compound & space group & system & theory & result \\
\hline
Sc2RuPt & P4/mmm & +3% biaxial strain in the (100) plane & SOGGA & energy relative to the unstrained structure 27.06 meV per atom; mean in-plane normal stress in the tension-positive convention 8.658 GPa \\
Ag2BiAsO6 & C2 & +2.4% uniaxial strain along [100] & r2SCAN & energy relative to the unstrained structure 3.251 meV per atom; applied uniaxial stress (σ > 0 for tension) 3.239 GPa \\